Calculated properties

Rh5Ga2As (Pbam, orthorhombic), geometry optimized at the r²SCAN level, axis convention c < a < b
functional: PBEsol + Boltzmann transport with a constant mean free path
remark: the same calculation in r2SCAN missed its lab check
Hall carrier concentration nH at 295 K (from the magnitude of the mean RH): 9.74 ×10²² cm⁻³
Hall-effect mobility at 295 K per nm of carrier mean free path: 0.364 cm²/Vs

[Fe(C4H4O6)(H2O)3] dissolved in water, octahedral, quintet, ligand bound by 1 alcohol OH and 2 carboxyl O, protonated at alcohol O and coordinated alcohol O; ligand, in any protonation state: L-tartrate
functional: ωB97M-V/SMD//B3LYP-D4 with 12 explicit outer waters
sum of IAO charges on the outer-shell water molecules: 0.18 e